Computed values

Ni2MgSi2 (100) surface (I4/mmm, #139), 9.5 Å thick
functional: r²SCAN
surface formation energy: 1.48 J/m²

Al5P2AsSb2 (11-20) surface (R3m, #160), 4.1 Å thick
functional: HSE
E_vac − E_VBM: 6.00 eV

Zr2Ta2Rh (I4/mmm)
functional: GGA-PBEsol
DOS within ~0.2 eV of E_F: 0.971 states/eV per atom

GaB4P5 (Imm2, #44)
functional: r2SCAN+D3(BJ)
computed widest DOS gap near the Fermi level E_F: 0.497 eV
computed electronic gap between occupied and empty levels: 0.497 eV